Simulation summary

Compound	Space group	Theory	Remark	Result	experiment
TeO<sub>2</sub>	Fdd2, orthorhombic	G0W0@r2SCAN (with r2SCAN's spin-orbit coupling added)	-	theoretical minimum direct band gap (G0W0+SOC) 5.45 eV; lowest direct bandgap relative to the fundamental bandgap (one-shot GW with spin-orbit interaction) 0.60 eV	-
TaSbO<sub>4</sub>	P-1, triclinic	DFT-r2SCAN	-	mass per unit volume 7.41 g/cm3; cohesive energy 6.06 eV per atom	TaSbO4 (stibiotantalite, Pna21): density = 7.53 g/cm³ (calculated from X-ray cell)
RaCuSF	P4/nmm	r2SCAN+rVV10	-	dn_avg/dP 4.70 10⁻³ per GPa; largest stress-optical coefficient 15.8 per TPa; maximum acousto-optical figure of merit n⁶p²/(ρv³) for longitudinal sound waves 3.83 10⁻¹⁵ s³/kg; largest Brillouin scattering figure of merit n⁷p²/ρv 118.5 10⁻⁹ m² s/kg	-
YHSe	P-6m2, hexagonal	HSE06 with spin-orbit coupling where it matters	-	m<sub>e</sub>* 0.26 m_0	-
KNaTe2	P63/mmc	r2SCAN+rVV10	-	frequency of the softest optical mode at the Brillouin-zone center 12 1/cm; maximum zone-center phonon frequency with LO-TO splitting 186 1/cm	-
MgHg<sub>2</sub>ZnS<sub>4</sub>	P222<sub>1</sub>, orthorhombic	DFT-HSE06	-	theoretical band gap E<sub>g</sub> 1.60 eV	-
CaZn<sub>2</sub>N<sub>2</sub>	P-3m1, trigonal	r2SCAN+rVV10 with independent particles and HSE06's gap, where absorption reaches 1 per μm	-	E(α = 1 μm⁻¹) 1.98 eV	-
AgTmGe2S4	Cm	r2SCAN+rVV10	4f moments left out	net magnetic moment μ 0.00 μB per atom	-
LiCaAs	P6<sub>3</sub>/mmc, hexagonal	r2SCAN+rVV10	-	net magnetic moment μ 0.00 μB per atom	-
Tl<sub>2</sub>Cu<sub>2</sub>ZrS<sub>4</sub>	C2/m, monoclinic	DFT-HSE06	-	theoretical band gap E<sub>g</sub> 1.06 eV	-
rock salt NaF	Fm-3m, cubic	DFT-r2SCAN	-	mass per unit volume 2.88 g/cm3; ΔE vs. competing phases -637 meV per atom; cohesive energy 3.93 eV per atom	density = 2.79 g/cm³ (villiaumite, cubic), cohesive energy = 182 kcal/mol (six-coordinate structure)
NaBi<sub>2</sub>H<sub>2</sub>I	P-3m1, trigonal	DFT-r2SCAN	-	net magnetic moment μ 0.00 μB per atom	-
ZnTa2O6	P42/mnm	r2SCAN+D4	-	mass per unit volume 8.47 g/cm3	-
KLi2FeF6	R3	r2SCAN+U	-	V/N 12.3 Å³ per atom	-
LuMgIn	P-62m, hexagonal	DFT-r2SCAN	-	net magnetic moment μ 0.00 μB per atom	-
AcTaO<sub>4</sub>	Cmc2<sub>1</sub>, orthorhombic	G0W0@r2SCAN	-	minimum direct gap from r²SCAN-based G₀W₀ 5.36 eV; difference between the direct and fundamental band gaps (G0W0 from r2SCAN) 0.10 eV	-